Simulation summary

Formula; Symmetry; System; Method; Remark; Result
Pca2₁ ZrO₂ with Ge on 3.12% and Ce on 3.12% of the cation sites; -; 0 GPa, one Zr₃₀GeCeO₆₄ quasirandom supercell, spatially uniform +P to −P switching, cross-plane oxygen motion through Pbcm; HSE06 on r2SCAN+rVV10 geometries; -; calculated band gap (at the transition state) 4.0 eV
a Ge vacancy near the interface of HfO2/SiO2 on Si0.75Ge0.25(001) strained to Si; -; 4.5 Å into the Si0.75Ge0.25 from interface 4, the lower (001) face of Si0.75Ge0.25 against SiO2, at a site bonded to 1 Ge + 3 Si; DFT-HSE06; "one site in one model; a nearby site is lower; a lower state of another sort isn't counted; not converged with the cell's size; this method missed its lab check"; "defect effective U parameter centered on charge state +1 0.44 eV; defect effective U parameter centered on charge state 0 0.30 eV; defect effective U parameter centered on charge state -1 0.17 eV"
SiBr₂(CH₃)₂(a) → SiBr₂CH₃(a) + CH₃(a) on the tungsten (110) surface; -; -; harmonic transition-state theory on optB88-vdW//rev-vdW-DF2; "the same calculation in rev-vdW-DF2 missed its lab check on barriers; the path may rise further; only an estimate, as no saddle converged; further bonds break past the saddle"; "log10(kf/s⁻¹) at 200 °C 6.9; log10(kf/s⁻¹) at 300 °C 7.8; log10(kf/s⁻¹) at 400 °C 8.5; log₁₀(k_−1/s⁻¹), reverse step, per site with θ = 1 for each reacting adsorbate, T = 300 °C -4.7; log₁₀ of the surface reaction probability per collision from the gas phase at 300 °C -1.0"
amorphous InZnO_x (In/Zn = 1/3); -; Zn atom (bonded to 4 O at 1.94 to 2.05 Å), no defects, quench #7; DFT-r2SCAN; "such values missed their lab check; a learned potential made the glass; the sign means little, as η is near 1"; "⁶⁷Zn quadrupolar coupling constant C_Q -15.6 MHz; ηQ 0.98"
amorphous In-Ga-Zn-O (In:Ga:Zn = 1:1:2); -; "O atom (bonded to 3 In and 1 Zn; 3.67 Å from the defect) at interstitial H (charge +1; as a hydroxyl; nearest metals In at 2.7 Å, In at 2.8 Å, Zn at 2.9 Å, Zn at 2.9 Å and Ga at 3.1 Å)"; LAK on r2SCAN geometries; "such values missed their lab check; a learned potential made the glass"; ¹⁷O NMR quadrupolar coupling parameter C_Q -2.01 MHz
HfZrO₄ (hafnium zirconium oxide); Pc; lanthanum substituting for zirconium complexed with tungsten substituting for hafnium, polar orthorhombic phase, Hf and Zr in alternate (001) planes, charge -2, spin 3/2, about C1 symmetry, nucleus: O with 1 Hf at 2.05 Å, 1 W at 2.11 Å, 1 Zr at 2.18 Å and 1 La at 2.83 Å, 2.11 Å from the atom with the most spin; PBEsol on HSE06 geometries; the sign means little, as η is near 1; nuclear quadrupole coupling constant of ¹⁷O -1.90 MHz
hexafluorobutadiene adsorbed on Si(100)-(2×1), with one F on each dimer atom; -; coverage 0.85 per nm², reacted: split into C4F5 (on Si) and F (on Si), 1 C-F bond opened; HSE06-D3//r2SCAN+rVV10; "not checked against measurements; other products may be lower"; reactive chemisorption energy, gas-phase reference (negative = exothermic) -2.62 eV
CdTe (F-43m) with As on 3.12% of the Te sites (4.5×10²⁰ cm⁻³); -; periodic array of neutral dopants, at the undoped r2SCAN+rVV10 lattice, site symmetry -43m; DFT-r2SCAN; not checked against measurements; "average As nearest-neighbor distance 2.584 Å; displacement of the As atom from its ideal lattice site 0.00 Å; mean undoped-host bond length at the substitution site 2.822 Å"
crystalline InP (F-43m) containing 6.25 Hg_In impurities per hundred In sites (1.2×10²¹ cm⁻³); -; non-SOC calculation, ordered array of charge-neutral dopants, undoped r2SCAN+rVV10 cell parameters; TASK on r2SCAN geometries; not checked against measurements; depth of the Fermi level below the VBM (pristine host, same hole density, compensating jellium) 0.283 eV
amorphous InGaO_x (In/Ga = 1/1); -; "In atom (bonded to 5 O; 3.63 Å from the defect) at an O vacancy (charge 0; the missing O was bonded to 3 In and 1 Ga; nearest metals In at 1.7 Å, Ga at 1.8 Å, In at 2.2 Å, In at 2.6 Å and Ga at 3.0 Å)"; DFT-r2SCAN; "not checked against measurements; a learned potential made the glass; with the core hole its sign may differ"; "initial-state chemical shift of the In 1s binding energy from its mean in the defect-free film 0.07 eV; In 1s BE shift (initial state only, same atom, defective minus pristine) 0.09 eV"
bare Al(111); -; "band of the skeletal bend at CH bonded to two C (mixed with the skeletal bend at CH bonded to Al and two C; the lower in wavenumber of 2 such; one mode per cell) at the reacting site after the step RuCp2 → Ru(C5H5)* + C5H5*, 1.1 nm² cell"; DFT-PBEsol; "not checked against measurements; the product may have lower forms"; out-of-plane IR intensity per cell 0.1 km/mol
Mo₂C (molybdenum carbide); Pbcn; Ca solute, chemical potentials bounded by the elemental phases or spontaneous vacancy formation, competing compounds not considered; PBEsol on r2SCAN geometries; the same calculation in r2SCAN missed its lab check; "equilibrium activation energy for diffusion by the Mo vacancy mechanism, relative to its most stable site (Mo-rich limit) 5.49 eV; Q (V_Mo mechanism, equilibrium, C-rich, from the most stable site) 5.18 eV"
the aqueous cleavage of the Si-O bond of Si(OH)F2-OH by two HF; -; 3 further explicit waters, etchant at 1 mol/L, its parts already together, associative path; DLPNO-CCSD(T)/CBS//B3LYP-D4 plus ωB97M-V/SMD solvation; this method missed its lab check; "maximum Gibbs energy rise from the reactants or any minimum to a later transition state at 25 °C 49.9 kJ/mol; log₁₀(k_TST/s⁻¹) per bond (25 °C, [preassociated etchant] = 1 M) 4.0"
Ru(101̄0) surface carrying 8.7 adsorbed bromine atoms per nm², with no termination before adsorption; -; A = 0.92 nm² per surface cell; r2SCAN+rVV10; r2SCAN+rVV10's magnetism here may be an artefact; "q_Br from Bader charge analysis, averaged over added Br with 3 Ru in the first coordination shell -0.35 e; mean Br-Ru bond length for added Br bonded to 3 Ru 2.616 Å"
a 3-atom W cluster on bare monoclinic ZrO2(-111); -; lowest form found, unreacted with the surface; r2SCAN+rVV10; "this method missed its lab check; rests on an intact structure that is metastable against reacting with the surface"; "island binding energy per atom with respect to well-separated adatoms (> 0 if bound) 2.21 eV; detachment energy of one atom to an isolated adatom 3.65 eV; formation energy per atom relative to the bulk metal 3.70 eV; Eb/n relative to isolated gas-phase atoms (positive = bound) 4.65 eV"
Ta2C; P-3m1; Na on Ta's site, rich limits set by the pure elements or spontaneous vacancies, ignoring other compounds; RPBE on r2SCAN geometries; not checked against measurements; "solution energy of Na under Ta-rich conditions, relative to bulk Na 4.62 eV; solution energy of Na under C-rich conditions, relative to bulk Na 3.63 eV"
C_O with an additional H near the a-SiO₂/a-InGaZnO₄ interface, model 2; -; at a depth of 6.6 Å in amorphous InGaZnO₄ from interface 1; DFT-HSE06; "one site in one model; the defect moves or rebonds away from this site; its depth differs with its charge"; "total spin magnetic moment (q = +4) 1 μ_B; maximum Hirshfeld spin moment on a single atom (C), charge state +4 0.45 μ_B"
net deposition reaction Ti(C₆H₆)₂ (g) + 2 SiH₃Cl (g) -> TiSi₂ (s) + 2 C₆H₆ (g) + 2 H₂ (g) + 2 HCl (g); -; -; ωB97M-V with measured sublimation enthalpies and rev-vdW-DF2's formation energy of the solid; this method missed its lab check; ΔrH(298 K) -1.29 eV
zinc blende BeO with Zn on 16.7% of the cation sites; -; stress-free, one quasi-random Be40Zn8O48 cell; DFT (LDA); not checked against measurements; relative energy (wurtzite phase = 0) 5.1 meV per formula unit
4H-CSi; P6₃mc; magnesium substituting for silicon complexed with vanadium substituting for silicon, 4H polytype, charge state -2, S = 1/2, both on quasi-cubic Si sites, approximately C1 symmetry; PBEsol on HSE06 geometries; -; "N↑ − N↓ summed over all C atoms -0.01 electrons; N↑ − N↓ summed over all Mg atoms 0.00 electrons; N↑ − N↓ summed over all Si atoms 0.11 electrons; N↑ − N↓ summed over all V atoms 0.91 electrons"
HfO₄Si; I4₁/amd; titanium substituting for hafnium complexed with yttrium substituting for hafnium, charge -1, atom: O with 1 Si at 1.61 Å, 1 Ti at 2.09 Å and 1 Y at 2.22 Å, 2.1 Å from the defect; DFT-r2SCAN; -; "ground-state q_Bader(O) -1.45 e; change in O Bader charge relative to the perfect crystal 0.03 e"
an extra Ge atom in hydrogenated amorphous silicon, with 10% H; -; Fermi level at mid-gap; HSE06 on r2SCAN geometries; "not checked against measurements; a learned potential made the glass; no lower charge was tried"; most stable charge state 0.00 e
bare Pt(111); -; ordered monolayer of the phosphonic acid C12H27O3P (R-PO(OH)2 → RPO3H* + ½ H2, R = dodecyl); rev-vdW-DF2; "not checked against measurements; a small difference, which magnifies errors; at one density or more, includes a rearrangement of the surface"; differential reaction energy per molecule from 4.28 to 5.00 molecules/nm² (negative = favorable) -1.7 eV
2H-Se₂W; -; nitrogen substituting for selenium complexed with the selenium vacancy, 2H polytype, at the measured lattice, charge -1, C1 symmetry, local vibrational mode: the 3rd highest of 4; DFT-PBEsol; the ground state's spin is unsure; harmonic frequency ω 536 1/cm